Formula & Symmetry & System & Theory & Remark & Result \\
\hline
GaN(0001) with NH2 (θ = 3/4) and NH3 (θ = 1/4) coadsorbed on separate top-layer Ga atoms & - & F atom (in C5HF6O2, which has no bond to the surface; bonded to C; one of 6 alike) of reacted hexafluoroacetylacetone (enol) (split into C5HF6O2 (with no bond to the surface) and H (on N)), surface coverage 0.95 nm⁻² & PBEsol ΔSCF on r2SCAN+rVV10 geometries & not checked against measurements; the slab has an unscreened polarization field; other products may be lower & F 1s chemical shift relative to F bonded to C in gas-phase Hhfac, mean over 6 alike atoms -2.39 eV \\
amine-functionalized monoclinic HfO2(001) bearing 3.8 bridging NH2 and 3.8 bridging OH groups per square nanometer & - & F atom (bonded to Hf of the surface; accepting an H bond from N; one of 2 alike) of reacted XeF2 (split into Xe (with no bond to the surface) and 2 × F (on Hf)), surface coverage 0.95 nm⁻² & PBEsol ΔSCF on r2SCAN+rVV10 geometries & not checked against measurements; the surface is metastable, as it has a lower form; other products may be lower & F 1s core-electron binding energy shift (ΔCEBE) relative to F bound to Xe in an isolated XeF2 molecule -3.64 eV \\
clean monoclinic ZrO2(-111) surface & - & F atom (bonded to C; one of 2 alike) of intact adsorbed CHF3, surface coverage 0.75 nm⁻² & HSE06 ΔSCF on r2SCAN+rVV10 geometries & not checked against measurements & F 1s core-electron binding energy shift (ΔCEBE) relative to F bound to C in an isolated CHF3 molecule -0.45 eV \\
Si(100)-(2×1), with one F on each dimer atom & - & F atom (in C4F5; bonded to C; F-C 1.35 Å) of reacted hexafluorobutadiene (split into C4F5 (on Si) and F (on Si)), coverage 0.85 per nm² & r2SCAN ΔSCF on r2SCAN+rVV10 geometries & not checked against measurements; other products may be lower & ΔE_B(F 1s) relative to gas-phase C4F6, F bonded to C at 1.35 Å -0.88 eV; initial-state part of the F 1s shift (relative to F bonded to C in gaseous C4F6, F-C 1.35 Å) 0.53 eV; final-state (screening) part of the F 1s shift (relative to F bonded to C in gaseous C4F6, F-C 1.35 Å) -1.41 eV \\
clean Cu(111) surface & - & F atom (bonded to 3 Cu of the surface; one of 3 alike) of reacted BrF3 (split into Br (on Cu) and 3 × F (on Cu)), surface coverage 1.14 nm⁻² & r2SCAN ΔSCF on r2SCAN+rVV10 geometries & not checked against measurements; other products may be lower & ΔE_B(F 1s) + Φ(adsorbate-free surface), relative to the average over 3 F bonded to Br in gaseous BrF3 -4.70 eV; initial-state part of the F 1s shift (relative to F bonded to Br in gaseous BrF3, a mean over 3 such atoms, after adding the adsorbate-free surface's work function) -1.63 eV; final-state (screening) part of the F 1s shift (relative to F bonded to Br in gaseous BrF3, a mean over 3 such atoms, after adding the adsorbate-free surface's work function) -3.07 eV \\
am-Al2O3 with a surface F concentration of 7.2 at./nm² & - & F atom (bonded to C; F-C 1.30 Å; one of 4 alike) of intact adsorbed hexafluorobutadiene, surface coverage 0.90 nm⁻² & r2SCAN ΔSCF on r2SCAN+rVV10 geometries & not checked against measurements; one small patch, and a learned potential made the glass; the surface is metastable, as it has a lower form & ΔE_B(F 1s) relative to gas-phase C4F6, F bonded to C at 1.31 Å 0.07 eV; initial-state part of the F 1s shift (relative to F bonded to C in gaseous C4F6, F-C 1.31 Å) 0.93 eV; final-state (screening) part of the F 1s shift (relative to F bonded to C in gaseous C4F6, F-C 1.31 Å) -0.86 eV \\
bare (10-10) face of AlN & - & F atom (bonded to Al of the surface) of reacted BF3 (split into BF2 (on Al and N) and F (on Al)), surface coverage 1.08 nm⁻² & r2SCAN ΔSCF on r2SCAN+rVV10 geometries & not checked against measurements; other products may be lower & F 1s core-electron binding energy shift (ΔCEBE) relative to F bound to B in an isolated BF3 molecule -5.57 eV; F 1s BE shift, initial-state part (reference: F bonded to B in gas-phase BF3) -3.34 eV; F 1s BE shift due to final-state effects, referenced to F bound to B in BF3 vapor -2.23 eV \\
TiN(111) slab capped by a complete layer of NH in place of the next N plane & - & F atom (bonded to B; accepting an H bond from N; one of 3 alike) of intact adsorbed BF3, surface coverage 1.08 nm⁻² & r2SCAN ΔSCF on r2SCAN+rVV10 geometries & not checked against measurements; an idealized termination & F 1s BE shift (after adding the work function of the surface without adsorbates, reference: F attached to B in BF3 vapor) -6.61 eV; F 1s BE shift, initial-state part (adsorbate-free surface WF added, reference: F bonded to B in gas-phase BF3) -3.98 eV; electronic relaxation part of the work-function-corrected fluorine 1s XPS shift vs. F attached to B in BF3 vapour (Φ of the adsorbate-free surface added) -2.63 eV \\
SiO2(101) (α-cristobalite, OSiMe3: 2.4 nm⁻², OH: 2.4 nm⁻²) & - & F atom (bonded to Ti; one of 4 alike) of intact adsorbed TiF4, surface coverage 0.61 nm⁻² & PBEsol ΔSCF on r2SCAN+rVV10 geometries & not checked against measurements; one of several forms of this termination & F 1s core-electron binding energy shift (ΔCEBE) relative to F bound to Ti in an isolated TiF4 molecule -2.34 eV \\
bare β-Si3N4 (0001) surface & - & F atom (bonded to C; F-C 1.31 Å) of intact adsorbed octafluorocyclobutane, surface coverage 0.67 nm⁻² & HSE06 ΔSCF on r2SCAN+rVV10 geometries & not checked against measurements; the surface is metastable, as it has a lower form; at best metastable, as a reacted form is lower & F 1s core-electron binding energy shift (ΔCEBE) relative to F bound to C in an isolated C4F8 molecule 0.01 eV \\
4H-SiC & P63mc & Si on C's site next to interstitial F, 4H polytype, charge +1, on the C site with 4 Si at 1.89 Å, atom: F with 2 Si at 1.64 to 1.67 Å, part of the defect & r2SCAN ΔSCF & such values missed their lab check, which had only other elements & F 1s XPS chemical shift vs. F on the C site (q = +1) 0.41 eV; initial-state component of the F 1s XPS chemical shift, referenced to fluorine substituting for carbon in the +1 charge state 0.01 eV; final-state component of the F 1s CLS (vs. F_C with q = +1) 0.40 eV \\
clean Ir(111) surface & - & F atom (in F5W; bonded to W; F-W 1.89 Å) of the adsorbed product of the step WF6 → WF5* + F*, surface coverage 0.98 nm⁻² & PBEsol ΔSCF on r2SCAN+rVV10 geometries & not checked against measurements; the product may have lower forms; a charge-transfer final state, so the main line may lie higher & F 1s BE shift (after adding the work function of the surface without adsorbates, reference: F attached to W in WF6 vapor) -4.40 eV \\
wurtzite BeO & P6_3mc, No. 186 & (F_O–F_O) defect complex, charge 0, atom: F with 3 Be at 1.53 to 1.85 Å, part of the defect & HSE06 ΔSCF on r2SCAN geometries & such values missed their lab check, which had only other elements & F 1s XPS chemical shift vs. F on the O site (q = +1) -2.39 eV \\
clean p(2×2)-reconstructed Si0.5Ge0.5(100) surface with asymmetric dimers & - & F atom (in F5W; bonded to W; F-W 1.85 Å; one of 3 alike) of reacted WF6 (split into F5W (on Ge and Si) and F (on Si)), surface coverage 0.82 nm⁻² & HSE06 ΔSCF on r2SCAN+rVV10 geometries & not checked against measurements; one random arrangement of the alloy; other products may be lower; less sure, as electrons probably drifted into a level that the hole pulls down & F 1s core-electron binding energy shift (ΔCEBE) relative to F bound to W in an isolated WF6 molecule -3.43 eV \\
(OH + H)/Ge(100)-(2×1) (one pair per dimer, all OH on one side of the row) & - & F atom (bonded to Ge of the surface) of reacted NF3 (split into F2N (on Ge) and F (on Ge)), surface coverage 0.78 nm⁻² & HSE06 ΔSCF on r2SCAN+rVV10 geometries & not checked against measurements; other products may be lower & F 1s core-electron binding energy shift (ΔCEBE) relative to F bound to N in an isolated NF3 molecule -5.85 eV \\
cubic Sc2O3 & - & (V_Sc–F_O) defect complex, charge -2, on the Sc site with 6 O at 2.12 Å, atom: F with 3 Sc at 2.11 to 2.24 Å and 2 O at 2.63 to 2.65 Å, part of the defect & r2SCAN ΔSCF & such values missed their lab check, which had only other elements & F 1s XPS chemical shift vs. F on the O site (q = +1) -1.37 eV; initial-state component of the F 1s XPS chemical shift, referenced to fluorine substituting for oxygen in the +1 charge state -1.40 eV; final-state component of the F 1s CLS (vs. F_O with q = +1) 0.03 eV \\
rutile TiO2 & P42/mnm & F on O's site next to Mg on Ti's site, charge -1, atom: F with 1 Mg at 2.01 Å, 2 Ti at 2.09 to 2.11 Å and 1 O at 2.59 Å, part of the defect & PBEsol ΔSCF on r2SCAN geometries & such values missed their lab check, which had only other elements & F 1s XPS chemical shift vs. F on the O site (q = +1) -0.01 eV \\
clean (10-10) surface of wurtzite ZnO & - & F atom (bonded to Mo, and to Zn of the surface; one of 3 alike) of intact adsorbed MoF6, surface coverage 0.75 nm⁻² & PBEsol ΔSCF on r2SCAN+rVV10 geometries & not checked against measurements; at best metastable, as a reacted form is lower; a bond of the surface opens & F 1s core-electron binding energy shift (ΔCEBE) relative to F bound to Mo in an isolated MoF6 molecule -3.41 eV \\
bare (100) face of MgO & - & F atom (bonded to C; F-C 1.32 Å; one of 2 alike) of intact adsorbed hexafluoroacetylacetone (enol), surface coverage 0.71 nm⁻² & PBEsol ΔSCF on r2SCAN+rVV10 geometries & not checked against measurements; at best metastable, as a reacted form is lower; a bond of the surface opens & core-level F 1s binding-energy shift (relative to F bonded to C in gaseous Hhfac, F-C 1.35 Å) -1.34 eV \\
bare NiSi(010), in the setting Pnma, whose b is the shortest axis & - & F atom (in C4F5; bonded to C; F-C 1.40 Å) of reacted hexafluorobutadiene (split into C4F5 (on Ni and Si) and F (on Si)), coverage 0.89 per nm² & PBEsol ΔSCF on r2SCAN+rVV10 geometries & not checked against measurements; the thin slab distorts; the surface is metastable, as it has a lower form; other products may be lower & ΔE_B(F 1s) + Φ(adsorbate-free surface), relative to gaseous C4F6 F bonded to C at 1.35 Å -3.90 eV \\
bare Ta(110) & - & F atom (in FS; bonded to S) of reacted SF6 (split into FS (on Ta) and 5 × F (on Ta)), coverage 0.81 per nm² & r2SCAN ΔSCF on r2SCAN+rVV10 geometries & not checked against measurements; other products may be lower & F 1s BE shift (after adding the work function of the surface without adsorbates, reference: F attached to S in SF6 vapor) -6.54 eV; F 1s BE shift, initial-state part (adsorbate-free surface WF added, reference: F bonded to S in gas-phase SF6) -1.88 eV; electronic relaxation part of the work-function-corrected fluorine 1s XPS shift vs. F attached to S in SF6 vapour (Φ of the adsorbate-free surface added) -4.66 eV \\